RuSi (ruthenium monosilicide) (#221), randomly located ruthenium vacancy defects (V_Ru), defect-to-lattice-site ratio 6.1:100, corresponding to 12% of the ruthenium positions
functional: DFT-PBEsol
shortest Ru–Ru distance: 2.81 Å
minimum Ru–Si nearest-neighbor distance: 2.39 Å
shortest Si–Si distance: 2.43 Å